Calculated properties

Formula; System; Theory; Remark; Result
freestanding (100)-oriented nonpolar Pbcn HfO2 thin film with a thickness of 6 cation layers; orientation given in the axes of a 4.9 × 5.7 × 5.2 Å cell, both faces clean; HSE06 on r²SCAN+rVV10 geometries; not checked against measurements; "surface energy γ (mean of both faces) 1.94 J/m2; relative energy ΔE referenced to monoclinic P21/c bulk 665.2 meV per cation; bulk energy of the parent phase with respect to monoclinic P21/c bulk 65.5 meV per cation; magnitude of the vacuum-level offset between the two faces 0.00 eV"
substrate-free Hf0.5Zr0.5O2 film with a thickness of 4 cation layers, cut parallel to the (011) plane of the polar Pca21 crystal; c as the polar axis, Hf and Zr alternating plane by plane, 37 Å² slab cell with 1 × (F replacing O on its negative face plus F⁻ added on its positive face); LDA on r²SCAN+rVV10 geometries; not checked against measurements; "surface energy γ (mean of both faces, relative to the crystal and free HF and H2O at 0 K) 0.99 J/m2; ΔE vs. bulk m-phase (P21/c) and free HF and H2O at 0 K 620.0 meV per cation; bulk energy of the parent phase with respect to monoclinic P21/c bulk 43.3 meV per cation; E(modified film + released H2O) − E(bare film + consumed HF), per pair of charges added to the faces -4.370 eV; vacuum level (VL) offset of the +P face with respect to the −P face 1.74 eV"
substrate-free ZrO2 film with a thickness of 2 cation layers, cut parallel to the (001) plane of the polar Pca21 crystal; P ∥ c, 2 H2O(ads) per face and 1 H⁺ transferred (+ face → − face) per 27 Å² cell; one-shot HSE06 on r²SCAN+rVV10 orbitals and geometries; not checked against measurements; "surface energy γ (mean of both faces, relative to the crystal and free H2O at 0 K) -0.09 J/m2; ΔE vs. bulk m-phase (P21/c) and free H2O at 0 K -12.4 meV per cation; bulk energy of the parent phase with respect to monoclinic P21/c bulk 62.4 meV per cation"